Relaxed structures from a DFT study of these cases:
- an O vacancy with added S near the interface of amorphous Al2O3 on amorphous In3GaZn2O8
- an O vacancy near the interface of amorphous Al2O3 on amorphous In3GaZn2O8

They can include metastable forms and reference structures, such as a clean host or a free molecule. Learned potentials proposed many of the starting structures, and made any amorphous part.

A periodic cell (Al52Ga10In30O157SZn20, charge +5, net moment 1 μB), relaxed in r2SCAN:
270
Lattice="11 0 0 0 11 0 0 0 26.1985" pbc="T T T"
O 0.337 10.048 0.247
O 7.522 9.446 0.306
In 8.219 3.533 0.36
O 5.441 7.1 0.418
In 2.529 3.714 0.569
Zn 6.907 0.22 0.797
Zn 3.607 0.314 0.762
Ga 5.686 5.25 0.97
O 9.196 5.184 1.023
O 5.995 3.224 1.123
In 9.408 9.144 1.068
In 3.461 7.448 1.153
O 1.332 7.721 1.236
O 3.815 5.194 1.395
In 0.065 6.042 1.409
Zn 0.028 2.505 1.608
O 9.169 2.285 1.712
O 3.255 9.666 1.768
O 3.271 2.049 1.898
Zn 1.319 9.726 1.979
O 1.011 4.042 2.315
O 5.79 0.157 2.434
O 9.442 7.526 2.411
O 0.814 0.837 2.524
O 8.808 10.573 2.549
In 5.309 2.166 2.74
O 6.49 5.674 2.663
Zn 8.407 5.819 2.665
O 4 7.23 3.23
Ga 10.275 0.19 3.448
Ga 2.266 1.589 3.428
Zn 3.983 5.138 3.351
Zn 8.834 2.854 3.481
O 0.178 9.514 3.638
In 4.235 9.546 3.592
O 0.518 6.57 3.758
O 7.155 2.035 3.937
O 9.415 4.598 4.08
Ga 10.145 7.821 4.115
In 7.206 10.749 4.074
O 4.592 3.492 4.208
O 6.094 8.993 4.212
O 3.387 0.396 4.317
Zn 2.304 7.153 4.292
In 0.57 4.482 4.353
In 6.21 6.936 4.409
O 10.06 1.622 4.575
O 2.571 5.308 4.83
O 1.669 2.593 4.884
O 8.416 7.214 4.968
O 2.906 8.752 5.228
Zn 1.143 9.552 5.33
O 6.682 5.042 5.549
O 8.748 10.307 5.53
In 6.256 2.917 5.586
O 6.171 0.541 5.912
O 10.728 8.242 5.941
In 3.159 3.795 5.997
In 8.775 5.206 6.006
Zn 4.165 0.56 6.052
In 9.021 1.254 6.31
O 5.174 7.086 6.276
Zn 1.122 1.549 6.523
O 10.996 4.838 6.573
O 4.516 2.409 6.705
O 8.098 3.168 6.736
In 8.666 8.539 6.709
O 1.278 10.68 6.858
Zn 0.251 6.719 7.059
In 3.827 8.321 7.121
Zn 5.797 5.557 7.193
O 2.041 2.937 7.599
O 9.224 6.625 7.606
O 10.542 1.752 7.743
O 4.169 10.374 7.725
O 1.74 7.825 7.886
In 6.255 10.905 7.942
O 8.086 0.808 8.13
O 4.098 4.792 8.075
O 7.134 8.973 8.081
Ga 0.924 9.517 8.187
In 0.232 3.674 8.425
In 3.913 2.768 8.722
In 7.622 3.023 8.825
O 6.771 5.068 8.842
O 10.171 9.451 8.883
O 5.823 1.916 9.099
Zn 8.58 5.821 9.233
O 4.371 7.929 9.235
In 9.653 0.545 9.364
O 9.443 4.048 9.557
In 4.773 5.751 9.775
Zn 2.248 7.622 9.857
O 1.729 9.679 9.891
In 3.733 10.326 9.911
O 3.124 1.335 9.962
In 6.568 8.372 9.983
O 1.617 3.825 10.179
O 5.84 10.36 10.296
O 0.433 6.942 10.449
Ga 10.126 8.229 10.379
O 8.484 7.386 10.465
O 10.987 1.408 10.624
O 8.181 1.739 10.622
Zn 6.294 1.328 10.913
Ga 1.727 2.12 10.865
O 4.978 3.829 10.976
O 3.122 6.338 11.126
O 6.027 6.665 11.191
Zn 0.755 10.642 11.374
In 1.301 5.393 11.624
In 9.406 2.933 11.737
O 10.211 9.531 11.72
O 3.613 9.487 11.984
Zn 7.866 6.393 12.166
O 1.858 0.978 12.335
O 0.001 4.005 12.425
In 4.503 7.467 12.422
S 4.877 4.032 12.474
Zn 5.353 10.359 12.53
O 8.039 4.479 12.553
O 5.537 1.223 12.687
O 6.173 8.715 12.825
O 3.408 3.803 12.866
Ga 10.002 8.809 13.435
O 10.064 1.673 13.533
O 8.626 7.562 13.537
O 0.726 8.188 13.681
Ga 0.871 1.349 13.837
In 2.487 9.408 13.765
O 1.285 5.479 14.051
O 3.392 7.474 14.079
Al 0.111 4.134 14.183
Al 7.991 4.2 14.294
Ga 6.141 1.419 14.407
O 7.615 2.503 14.575
Zn 3.003 4.474 14.634
In 7.152 8.714 14.658
O 1.282 10.824 14.712
O 1.25 2.901 14.752
O 9.611 4.633 14.947
O 9.442 9.857 14.88
Al 0.912 6.972 14.958
O 6.533 10.693 14.999
O 7.269 5.525 15.268
In 9.171 1.069 15.352
O 10.343 7.238 15.763
O 3.148 9.346 15.777
O 4.068 5.698 15.874
Al 3.708 7.589 15.944
O 5.677 7.623 15.923
Al 8.911 6.181 15.969
O 5.277 1.584 16.059
O 1.985 6.865 16.306
O 3.016 3.557 16.446
Al 5.789 5.772 16.352
Al 9.87 8.895 16.37
Al 1.903 10.453 16.42
O 10.499 2.162 16.63
O 8.19 8.139 16.588
Al 1.317 2.642 16.666
Al 6.257 0.214 16.846
O 2.114 1.105 16.93
Al 2.373 5.236 16.942
O 8.096 0.294 16.953
O 0.699 4.372 17.042
O 0.354 9.645 17.029
Al 4.557 2.858 17.079
O 5.795 4.121 17.174
Al 9.909 3.694 17.402
O 8.949 5.23 17.453
Al 6.572 8.143 17.517
O 5.577 9.717 17.455
O 8.203 2.934 17.688
O 6.641 6.31 17.938
O 3.914 7.666 17.933
Al 7.346 4.454 18.046
O 2.635 10.19 18.244
Al 8.055 1.356 18.379
Al 4.145 9.335 18.409
O 4.088 2.105 18.565
O 6.369 0.945 18.655
O 2.597 5.303 18.652
Al 2.536 1.092 18.81
O 1.419 2.583 18.794
Al 0.9 9.56 18.781
O 10.219 3.501 19.21
Al 2.849 6.959 19.18
Al 1.154 4.361 19.268
O 1.417 7.955 19.313
O 6.841 8.415 19.263
O 10.209 9.058 19.332
O 9.321 0.906 19.498
O 0.066 5.729 19.53
O 0.819 0.222 19.561
Al 10.887 1.856 19.583
Al 7.235 6.706 19.717
O 7.558 4.677 19.823
Al 5.098 1.494 19.931
Al 9.456 5.013 20.032
Al 10.683 7.405 19.996
O 8.939 6.77 20.082
O 4.53 9.338 20.152
Al 9.455 10.303 20.292
O 3.392 0.77 20.457
Al 6.312 9.644 20.488
O 3.537 6.707 20.778
O 6.014 6.28 20.932
O 5.936 2.788 20.955
O 1.844 4.251 20.998
O 7.968 9.992 21.053
O 5.822 0.323 21.173
O 0.418 1.893 21.303
Al 6.184 4.537 21.31
Al 0.896 0.178 21.493
O 1.934 9.753 21.516
Al 3.668 10.256 21.482
O 9.851 4.601 21.702
O 0.11 7.384 21.721
Al 2.937 5.406 21.778
Al 4.932 7.406 21.83
O 10.342 10.425 21.788
O 6.181 8.697 22.084
Al 6.57 1.609 22.233
Al 1.344 3.038 22.171
O 4.382 4.492 22.287
Al 1.653 8.121 22.444
Al 0.105 5.725 22.612
O 3.561 8.424 22.637
O 8.198 2.239 22.695
Al 7.615 9.511 22.712
O 7.194 4.782 22.832
O 1.891 6.288 22.89
O 2.734 2.325 23.021
Al 8.811 4.009 23.002
O 4.027 10.913 23.207
O 0.991 0.371 23.438
O 0.655 4.027 23.392
Al 4.151 3.242 23.489
Al 10.459 9.988 23.48
O 7.083 0.039 23.564
O 5.086 6.681 23.609
O 9.009 8.862 23.561
O 5.584 2.213 23.663
Al 2.646 0.757 23.851
O 9.835 5.821 23.884
O 0.739 8.788 23.923
Al 6.512 5.781 24.138
Al 8.519 1.433 24.274
Al 4.097 8.026 24.263
Al 5.428 10.866 24.312
Al 9.241 7.327 24.485
O 9.837 0.303 24.637
O 9.328 3.306 24.639
O 7.507 7.1 24.835
O 5.358 9.161 24.85
Al 0.029 3.87 24.994
O 4.006 3.339 25.268
Al 0.534 0.601 25.395
O 2.79 7.998 25.403
O 2.351 0.525 25.536
O 6.463 4.617 25.479
Al 5.673 2.556 25.57
O 7.433 1.769 25.661
Al 0.997 8.381 25.67
O 5.174 0.75 25.85
Al 6.518 8.221 25.813
O 0.526 2.348 25.885
O 10.254 7.718 25.876
O 0.985 4.97 25.994

A periodic cell (Al52Ga10In30O157SZn20, charge +6), relaxed in r2SCAN:
270
Lattice="11 0 0 0 11 0 0 0 26.1985" pbc="T T T"
O 7.517 9.454 0.311
O 0.316 10.036 0.264
In 8.2 3.538 0.398
O 5.431 7.107 0.435
In 2.527 3.718 0.6
Zn 6.906 0.227 0.803
Zn 3.599 0.299 0.774
Ga 5.679 5.26 0.992
O 5.99 3.231 1.139
O 9.186 5.181 1.058
In 9.398 9.13 1.072
In 3.447 7.443 1.167
O 1.317 7.717 1.244
O 3.808 5.199 1.413
In 0.055 6.039 1.432
Zn 0.023 2.503 1.628
O 9.168 2.271 1.721
O 3.248 9.652 1.78
O 3.267 2.038 1.904
Zn 1.311 9.706 1.992
O 1.012 4.029 2.335
O 5.781 0.143 2.438
O 9.434 7.522 2.426
O 0.808 0.822 2.514
O 8.802 10.559 2.558
In 5.304 2.153 2.742
O 6.473 5.673 2.695
Zn 8.389 5.824 2.693
O 3.989 7.221 3.251
Ga 10.276 0.18 3.438
Ga 2.253 1.577 3.423
Zn 3.982 5.138 3.369
Zn 8.839 2.848 3.488
In 4.228 9.531 3.603
O 0.171 9.505 3.656
O 0.512 6.558 3.766
O 7.156 2.036 3.924
O 9.407 4.588 4.104
Ga 10.14 7.809 4.128
In 7.203 10.731 4.06
O 4.58 3.48 4.209
O 6.083 8.979 4.238
O 3.348 0.369 4.32
Zn 2.295 7.14 4.309
In 0.561 4.473 4.368
In 6.194 6.926 4.455
O 10.065 1.601 4.577
O 1.655 2.574 4.883
O 2.562 5.296 4.858
O 8.41 7.194 4.987
O 2.904 8.737 5.246
Zn 1.139 9.535 5.343
In 6.252 2.916 5.567
O 6.658 5.037 5.593
O 8.711 10.291 5.561
O 6.133 0.542 5.842
Zn 4.126 0.556 6.043
In 3.145 3.759 5.991
In 8.76 5.191 6.027
O 10.725 8.216 5.955
In 9.028 1.238 6.308
O 5.179 7.082 6.348
Zn 1.108 1.504 6.501
O 10.985 4.812 6.598
O 4.52 2.397 6.699
O 8.09 3.141 6.734
In 8.674 8.518 6.726
O 1.315 10.646 6.88
Zn 0.238 6.691 7.08
In 3.809 8.33 7.139
Zn 5.757 5.522 7.243
O 2.038 2.876 7.589
O 9.199 6.599 7.64
O 10.541 1.698 7.744
O 4.19 10.387 7.747
In 6.265 10.902 7.825
O 1.735 7.794 7.895
O 8.084 0.79 8.133
O 4.078 4.734 8.135
O 7.105 8.985 8.067
Ga 0.932 9.489 8.206
In 0.228 3.614 8.418
In 3.886 2.674 8.711
In 7.603 2.968 8.815
O 10.158 9.414 8.844
O 6.753 4.986 8.878
O 5.805 1.805 9.053
Zn 8.559 5.761 9.268
O 4.309 8.035 9.287
In 9.636 0.493 9.377
O 9.442 3.993 9.568
In 4.745 5.561 9.877
Zn 2.233 7.584 9.854
In 6.48 8.274 9.886
O 1.736 9.632 9.92
O 3.145 1.26 10.009
In 3.771 10.248 9.957
O 1.636 3.755 10.158
Ga 10.053 8.194 10.342
O 0.382 6.918 10.416
O 8.403 7.366 10.446
O 5.898 10.292 10.545
O 10.984 1.378 10.606
O 8.146 1.711 10.644
Zn 6.29 1.228 10.854
Ga 1.727 2.053 10.873
O 4.903 3.638 10.992
O 3.082 6.274 11.135
O 5.92 6.629 11.165
Zn 0.707 10.588 11.336
In 1.234 5.343 11.541
O 10.106 9.554 11.63
In 9.381 2.952 11.703
O 3.764 9.502 12.062
Zn 7.727 6.515 12.228
O 1.831 0.872 12.343
O 0.052 3.891 12.401
S 4.956 3.541 12.504
O 8.063 4.545 12.492
In 4.38 7.368 12.495
Zn 5.645 10.066 12.54
O 5.439 2.003 12.667
O 3.513 3.53 12.979
O 6.158 8.272 13.04
Ga 10.018 8.87 13.371
O 10.012 1.586 13.462
O 8.713 7.596 13.532
O 0.758 8.348 13.556
In 2.532 9.602 13.737
Ga 0.814 1.333 13.803
O 1.364 5.485 13.904
Al 0.2 4.158 14.137
O 3.112 7.545 14.073
O 6.547 10.786 14.077
Al 8.038 4.278 14.222
Ga 6.178 1.527 14.439
O 7.632 2.603 14.588
Zn 3.167 4.652 14.573
Al 1.19 7.074 14.735
In 7.278 8.745 14.701
O 1.196 2.852 14.758
O 9.685 4.639 14.849
O 1.289 10.881 14.775
O 9.456 9.893 14.868
O 7.426 5.638 15.218
In 9.155 1.083 15.297
O 4.412 5.827 15.4
O 10.514 7.252 15.658
O 3.183 9.359 15.774
Al 9.133 6.114 15.87
Al 3.773 7.583 15.906
O 5.245 1.6 16.049
O 5.766 7.766 15.981
Al 5.94 5.878 16.24
O 2.1 6.731 16.22
Al 9.992 8.87 16.305
O 3.007 3.724 16.402
Al 1.948 10.473 16.446
Al 1.262 2.606 16.609
O 8.291 8.292 16.627
O 10.447 2.076 16.683
O 7.823 0.426 16.784
O 2.169 1.149 16.935
O 0.57 4.309 16.938
Al 4.528 2.998 17.045
Al 2.092 5.184 16.997
O 0.403 9.655 17.039
O 5.816 4.214 17.098
Al 6.064 0.423 17.155
Al 9.882 3.657 17.428
O 8.999 5.234 17.395
Al 6.675 8.232 17.527
O 5.55 9.811 17.48
O 8.179 2.975 17.692
O 6.72 6.372 17.911
O 3.913 7.636 17.914
Al 7.361 4.532 18.015
O 2.656 10.208 18.246
Al 8.089 1.381 18.323
Al 4.134 9.302 18.416
O 4.15 2.129 18.513
O 2.507 5.279 18.66
O 6.422 1.032 18.793
Al 2.553 1.128 18.803
O 1.425 2.614 18.795
Al 0.918 9.567 18.798
O 10.209 3.485 19.232
Al 2.851 6.929 19.175
O 1.428 7.942 19.286
O 6.849 8.467 19.277
O 9.345 0.857 19.404
Al 1.136 4.332 19.413
O 10.236 9.062 19.356
O 0.051 5.716 19.537
O 0.849 0.24 19.554
Al 10.895 1.838 19.57
Al 7.239 6.737 19.716
O 7.559 4.709 19.802
Al 5.081 1.567 19.994
Al 10.691 7.405 20.001
Al 9.435 5.02 20.053
O 8.943 6.79 20.091
O 4.521 9.353 20.156
Al 9.443 10.293 20.294
O 3.397 0.838 20.441
Al 6.296 9.673 20.517
O 3.526 6.689 20.781
O 6.008 6.303 20.923
O 5.937 2.819 21.002
O 1.848 4.248 21.072
O 7.947 10.057 21.069
O 5.761 0.341 21.216
O 0.415 1.906 21.294
Al 6.178 4.567 21.342
Al 0.895 0.189 21.499
O 1.957 9.783 21.508
Al 3.689 10.319 21.477
O 9.858 4.605 21.709
O 0.133 7.388 21.719
Al 2.938 5.423 21.834
Al 4.926 7.421 21.84
O 10.34 10.436 21.781
O 6.18 8.71 22.089
Al 1.319 3.024 22.228
Al 6.572 1.618 22.28
O 4.382 4.505 22.32
Al 1.661 8.142 22.456
Al 0.1 5.738 22.635
O 3.551 8.419 22.646
O 8.196 2.271 22.726
Al 7.604 9.538 22.728
O 7.194 4.816 22.847
O 1.881 6.299 22.931
Al 8.822 4.064 23.041
O 2.726 2.332 23.055
O 4.012 10.922 23.22
O 0.979 0.391 23.43
O 0.626 4.032 23.427
Al 4.142 3.252 23.521
Al 10.453 10.009 23.481
O 7.06 0.058 23.57
O 5.08 6.692 23.614
O 9.004 8.88 23.558
O 5.574 2.227 23.691
Al 2.631 0.755 23.872
O 9.78 5.832 23.859
O 0.735 8.81 23.925
Al 6.502 5.796 24.162
Al 8.538 1.481 24.305
Al 4.084 8.03 24.276
Al 5.413 10.874 24.329
Al 9.218 7.342 24.484
O 9.835 0.317 24.646
O 9.323 3.319 24.676
O 7.492 7.121 24.849
O 5.342 9.169 24.863
Al 0.031 3.845 25.038
O 3.996 3.346 25.296
Al 0.522 0.587 25.429
O 2.777 7.993 25.412
O 2.335 0.491 25.549
O 6.455 4.63 25.499
Al 5.664 2.562 25.591
O 7.426 1.777 25.679
Al 0.986 8.378 25.674
Al 6.502 8.233 25.831
O 5.162 0.757 25.866
O 0.53 2.332 25.908
O 10.245 7.711 25.869
O 0.973 4.964 26.02

A periodic cell (Al52Ga10In30O157SZn20, charge +5, net moment 1 μB), relaxed in r2SCAN:
270
Lattice="11 0 0 0 11 0 0 0 26.1985" pbc="T T T"
O 0.336 10.036 0.236
O 7.532 9.457 0.286
In 8.209 3.551 0.368
O 5.443 7.106 0.411
In 2.53 3.726 0.571
Zn 6.935 0.235 0.795
Zn 3.616 0.31 0.765
O 9.184 5.202 1.023
Ga 5.685 5.258 0.973
O 5.991 3.234 1.117
In 3.461 7.451 1.149
In 9.412 9.14 1.053
O 1.331 7.719 1.224
O 3.811 5.209 1.383
In 0.061 6.042 1.413
Zn 0.027 2.513 1.601
O 9.172 2.288 1.693
O 3.257 9.658 1.755
O 3.268 2.055 1.875
Zn 1.321 9.713 1.976
O 1.008 4.045 2.304
O 5.79 0.156 2.409
O 9.432 7.536 2.403
O 0.809 0.831 2.485
O 8.807 10.582 2.52
In 5.303 2.161 2.725
O 6.474 5.681 2.67
Zn 8.391 5.835 2.669
O 3.995 7.234 3.229
Zn 3.992 5.159 3.342
Ga 10.277 0.191 3.421
Ga 2.253 1.59 3.393
Zn 8.841 2.866 3.463
O 0.175 9.517 3.63
In 4.232 9.54 3.585
O 0.515 6.572 3.728
O 7.158 2.056 3.893
In 7.208 10.749 4.039
O 9.403 4.611 4.069
Ga 10.142 7.817 4.104
O 4.588 3.504 4.176
O 6.094 8.99 4.199
O 3.373 0.396 4.272
In 0.558 4.49 4.344
Zn 2.295 7.16 4.294
In 6.197 6.94 4.439
O 10.071 1.624 4.544
O 1.658 2.589 4.848
O 2.564 5.314 4.817
O 8.409 7.211 4.961
O 2.902 8.762 5.218
Zn 1.128 9.541 5.337
In 6.262 2.94 5.543
O 8.736 10.313 5.519
O 6.654 5.064 5.574
O 6.149 0.56 5.814
In 3.15 3.779 5.949
O 10.722 8.223 5.923
Zn 4.136 0.569 6.003
In 8.762 5.213 6.004
In 9.036 1.261 6.28
O 5.176 7.116 6.334
Zn 1.111 1.522 6.478
O 4.52 2.41 6.65
O 10.985 4.844 6.552
O 8.105 3.167 6.697
In 8.674 8.539 6.694
O 1.295 10.664 6.865
Zn 0.238 6.719 7.079
In 3.811 8.368 7.13
Zn 5.758 5.557 7.23
O 2.033 2.907 7.543
O 9.201 6.623 7.62
O 10.545 1.729 7.721
O 4.185 10.43 7.702
In 6.26 10.938 7.808
O 1.74 7.83 7.877
O 7.116 9.022 8.038
O 8.083 0.829 8.105
O 4.088 4.743 8.115
Ga 0.943 9.526 8.22
In 0.228 3.656 8.379
In 3.873 2.674 8.652
In 7.622 2.994 8.789
O 6.774 4.997 8.845
O 10.17 9.447 8.874
O 5.8 1.851 9.018
Zn 8.573 5.792 9.258
O 4.305 8.134 9.317
In 9.636 0.527 9.35
O 9.458 4.02 9.557
Zn 2.282 7.593 9.822
In 4.792 5.476 9.886
In 6.526 8.318 9.872
O 1.74 9.665 9.931
In 3.773 10.283 9.939
O 3.131 1.289 9.969
O 1.639 3.784 10.12
O 0.43 6.95 10.395
Ga 10.101 8.224 10.362
O 8.456 7.39 10.457
O 5.886 10.357 10.54
O 10.965 1.407 10.608
O 8.129 1.745 10.636
Zn 6.261 1.3 10.833
Ga 1.719 2.09 10.844
O 4.995 3.629 11.073
O 3.115 6.267 11.118
O 5.998 6.604 11.089
Zn 0.731 10.638 11.354
In 1.227 5.362 11.497
In 9.412 2.949 11.691
O 10.214 9.505 11.726
O 3.764 9.516 12.097
Zn 7.797 6.53 12.217
O 1.859 0.948 12.315
In 4.501 7.472 12.306
O 0.075 3.922 12.404
O 8.097 4.547 12.504
Zn 5.681 10.137 12.517
S 5.039 3.605 12.595
O 5.352 2.035 12.781
O 6.314 8.336 12.889
O 3.608 3.802 13.069
Ga 10.043 8.839 13.448
O 10.038 1.585 13.459
O 8.758 7.523 13.63
Ga 0.855 1.319 13.801
O 0.76 8.225 13.767
In 2.525 9.404 13.757
O 1.251 5.542 14.018
O 3.482 7.323 14.061
O 6.518 10.759 14.12
Al 0.195 4.128 14.153
Al 8.017 4.239 14.22
Zn 3.231 5.328 14.259
Ga 6.167 1.503 14.471
O 7.637 2.564 14.59
In 7.237 8.72 14.693
O 1.316 10.816 14.706
O 1.181 2.83 14.762
O 9.661 4.62 14.883
O 9.448 9.884 14.901
Al 0.858 6.982 15.012
In 9.19 1.096 15.306
O 7.324 5.541 15.262
O 3.148 9.291 15.752
Al 9.011 6.039 15.906
O 10.319 7.239 15.864
O 4.135 5.709 15.961
Al 3.747 7.584 16.012
O 5.707 7.659 15.963
O 5.284 1.524 16.09
O 2.02 6.801 16.273
Al 5.862 5.791 16.373
Al 9.863 8.918 16.407
Al 1.909 10.434 16.406
O 3.018 3.512 16.466
Al 1.357 2.617 16.601
O 10.491 2.087 16.674
O 8.151 8.389 16.654
O 7.873 0.386 16.802
O 2.12 1.075 16.942
Al 2.415 5.143 16.884
O 0.694 4.324 17.028
O 0.366 9.641 17.032
Al 4.535 2.885 17.066
Al 6.114 0.365 17.176
O 5.83 4.108 17.173
Al 9.945 3.647 17.421
O 8.979 5.187 17.435
Al 6.583 8.198 17.534
O 5.519 9.773 17.463
O 8.225 2.921 17.699
O 6.697 6.33 17.937
O 3.924 7.662 17.951
Al 7.376 4.436 18.055
O 2.64 10.164 18.239
Al 8.124 1.338 18.338
O 4.176 1.985 18.522
Al 4.129 9.314 18.464
O 2.605 5.276 18.612
O 6.467 0.951 18.824
Al 2.548 1.068 18.804
O 1.462 2.566 18.825
Al 0.911 9.549 18.784
O 10.238 3.47 19.222
Al 2.839 6.917 19.165
Al 1.173 4.341 19.252
O 1.421 7.934 19.29
O 6.822 8.438 19.28
O 10.217 9.041 19.326
O 9.377 0.842 19.424
O 0.074 5.709 19.509
O 0.853 0.204 19.567
Al 10.928 1.831 19.575
Al 7.245 6.714 19.713
O 7.571 4.665 19.825
Al 5.084 1.5 20.014
Al 9.469 4.997 20.029
Al 10.696 7.384 19.978
O 8.95 6.762 20.063
O 4.535 9.344 20.184
Al 9.465 10.277 20.297
O 3.388 0.777 20.477
Al 6.313 9.656 20.527
O 3.534 6.7 20.767
O 6.016 6.279 20.917
O 5.932 2.789 20.991
O 1.848 4.255 20.996
O 7.969 10.024 21.067
O 5.79 0.315 21.238
O 0.419 1.881 21.305
Al 6.189 4.54 21.322
Al 0.912 0.17 21.498
O 1.942 9.74 21.512
Al 3.673 10.256 21.518
O 9.864 4.597 21.694
O 0.123 7.371 21.703
Al 2.939 5.407 21.78
Al 4.938 7.404 21.827
O 10.355 10.415 21.784
O 6.202 8.685 22.094
Al 1.341 3.038 22.165
Al 6.582 1.607 22.274
O 4.385 4.498 22.287
Al 1.657 8.117 22.441
Al 0.111 5.723 22.606
O 3.574 8.428 22.632
O 8.207 2.256 22.707
Al 7.621 9.525 22.731
O 7.2 4.798 22.832
O 1.896 6.289 22.894
O 2.734 2.333 23.022
Al 8.825 4.043 23.014
O 4.017 10.915 23.233
O 1 0.363 23.435
O 0.653 4.029 23.389
Al 4.149 3.252 23.495
Al 10.471 9.995 23.483
O 7.079 0.049 23.571
O 5.085 6.681 23.601
O 9.019 8.871 23.562
O 5.584 2.227 23.676
Al 2.643 0.772 23.867
O 9.81 5.819 23.854
O 0.741 8.78 23.913
Al 6.512 5.79 24.141
Al 8.55 1.474 24.291
Al 4.102 8.026 24.262
Al 5.428 10.868 24.327
Al 9.239 7.328 24.477
O 9.847 0.314 24.635
O 9.336 3.314 24.646
O 7.507 7.111 24.829
O 5.36 9.162 24.849
Al 0.042 3.858 24.997
O 4.002 3.348 25.269
Al 0.537 0.595 25.412
O 2.791 7.992 25.392
O 2.35 0.525 25.546
O 6.463 4.627 25.477
Al 5.671 2.564 25.573
O 7.438 1.782 25.661
Al 1 8.371 25.662
Al 6.521 8.228 25.815
O 5.177 0.76 25.853
O 0.533 2.345 25.879
O 10.257 7.707 25.863
O 0.98 4.974 25.987
